Simulation summary

r²SCAN+SOC gives Mn replacing Cr in Nb₃Cr (space group Fm-3m, no. 225) (1-in-8 replacement) a density of states within about 0.4 eV of the Fermi level of 1.204 states/eV per atom.